First-principles data

[PET-MAD-S 1.6 (machine-learned potential)] B₄N₃P (Cm, no. 8): bulk modulus = 274 GPa
[PBEsol] PtIrTiMg (I4̄m2, no. 119): bulk modulus = 197 GPa
[PBEsol] ZrSiC₂ (P6₃mc, no. 186): bulk modulus = 166 GPa
[PET-OMat-S (machine-learned potential)] Pd₂AgIn₄Sr (Immm, no. 71): bulk modulus = 60 GPa
[PBEsol] AlRh₂Si₂ (P3̄m1, no. 164): bulk modulus = 182 GPa
[PBEsol] InAgMg (F4̄3m, no. 216): bulk modulus = 59 GPa